Simulation summary

At the DFT-r2SCAN level, CuAl₃As₂Se₂ [P-4m2, no. 115] shows a largest electro-optic tensor element rij of 0.62 pm/V, a max. electro-optic FOM (n³r) of 13.1 pm/V and a maximum electro-optic figure of merit n³r/ε (ε along the field) of 1.35 pm/V.
At the DFT-r2SCAN level, FePd₅Au₂ [I4/mmm, no. 139] shows a main component Vzz of the EFG tensor at Au of 7.94 ×10²¹ V/m², an asymmetry parameter η of the Au EFG tensor of 0.27, an absolute value of eQV_zz/h at the gold nucleus of 105 MHz and a highest zero-field quadrupole resonance frequency of the Au nuclei of 53.1 MHz.
According to r²SCAN + spin-orbit coupling, MnPd₅S [P4/mmm, no. 123] has an orbital magnetic moment of manganese with spins along c of 0.014 μ_B and a μ_orb of Mn (spins ∥ a) of 0.014 μ_B.
At the DFT-r2SCAN level, iron trialuminide [Cmcm, no. 63] (remark: The state that began with all its spins parallel has lost its moments, and lies 17 meV per spin above this order in r2SCAN, which is far less than parallel spins do in the model. So its spins don't follow the model, and none of these values can be relied on) shows an AFM ordering temperature (TN) of 209 K, a MFA critical temperature Tc of 302 K and a spin-wave velocity vsw (maximum) of 170 km/s.
According to r²SCAN+rVV10, Cs₂HgZn₂Cl₆ [P-1, no. 2] has an absolute value of eQV_zz/h at the mercury nucleus of 49.2 MHz and a highest zero-field quadrupole resonance frequency of the Hg nuclei of 24.6 MHz.
According to DFT-r2SCAN, 193Ir Mössbauer spectroscopy of Ca₂La₃Ir₂ [C2/m, no. 12] has a ΔEQ(Ir) of -1.71 mm/s, a main component Vzz of the EFG tensor at Ir of -11.1 ×10²¹ V/m² and an asymmetry parameter η of the Ir EFG tensor of 0.03.
At the DFT-HSE06 level, the Hf_Ga–v_O complex in β-gallia [C2/m, no. 12] (remark: at or just beyond a band edge in HSE06) shows a (+/0) level relative to the valence band maximum of 4.30 eV and a (+/0) level's depth below the conduction band minimum of -0.11 eV.
According to r²SCAN with HSE06 band edges, La_Ba in Ba₂InSbO₆ [Fm-3m, no. 225] (optimal growth conditions for forming the defect) (remark: further charges may be stable) has a formation energy (EF = Eg/2) of -1.18 eV.
According to HSE06 + spin-orbit coupling, hole transport in Ba₂MgO₃ [C2/c, no. 15] has a max. power factor/τ (T = 300 K) of 11 ×10¹⁰ W/(m K² s), a max. power factor/τ (T = 600 K) of 15 ×10¹⁰ W/(m K² s) and a max. power factor/τ (T = 900 K) of 16 ×10¹⁰ W/(m K² s).
According to r²SCAN+U shifted to the HSE06 gap, RaGdFe₂O₅ [P4/mmm, no. 123] has a refractive index at 589 nm of 1.74.
At the DFT-r2SCAN level, 193Ir Mössbauer spectroscopy of CaIr₂Zn₉ [I4₁/amd, no. 141] shows a ΔEQ(Ir) of 2.34 mm/s, a main component Vzz of the EFG tensor at Ir of 13.8 ×10²¹ V/m² and an asymmetry parameter η of the Ir EFG tensor of 0.79.
At the r²SCAN+rVV10 level, SiS₂(100) [Ibam] deposited on SiC₂N₄(111) [Pn-3m] shows a work of separation of 0.24 J/m^2.